DFT results

| Crystal | Symmetry | Method | Computed lowest direct bandgap [eV] |
|---|---|---|---|
| Li$_3$AgCl$_4$ | R3m | DFT (PBEsol) | 2.630 |